Computed values

Q: What does HSEsol give for zirconium molybdate (space group #12)?
A: The computed electronic band gap is 4.10 eV.

Task: estimate the PBEsol result for a Hf atom occupying a Zr lattice site (site 2 of 2) in LaZr$_{4}$Se$_{8}$ (space group #166) (on 1 of 16 sublattice sites).
Answer: substitutional energy 0.14 eV

Q: What does MS-PBEl give for Sc$_{6}$PtBi$_{2}$ (space group #157)?
A: The D(E) averaged from about 0.4 eV below to about 0.4 eV above E$_{F}$ is 1.126 states/eV per atom.

Q: What does r2SCAN give for a neutral vacancy on the O sublattice in RbLuO$_{2}$ (space group #194) (32 atoms per supercell)?
A: The mean outward displacement of first-shell atoms from the defect site is 0.044 Å and the largest displacement of a host atom is 0.060 Å.

Task: estimate the rVV10 result for a neutral vacancy on the Re sublattice in ZrReSe$_{4}$ (space group #2) (36 atoms per supercell).
Answer: D(E) averaged from about 0.4 eV below to about 0.4 eV above E$_{F}$ 0.496 states/eV per atom

Q: What does PBEsol give for Hg2Zn3S4Se (space group I-4m2)?
A: The ΔH$_{f}$ is -0.53 eV atom⁻¹.

Q: What does MACE-MPA-0 (machine-learned potential) give for a neutral Zn-on-Nb antisite in Nb$_{3}$Zn (space group #223) (32-atom simulation cell, Nb-rich chemical potentials)?
A: The E$_{f}$ is 0.14 eV.

Q: What does HSE12s give for the Rb$_{2}$SrSn$_{2}$Se$_{4}$(0 1 0) surface (space group #12) (8.4 Å slab)?
A: The computed direct gap E$_{g}$,dir is 1.825 eV.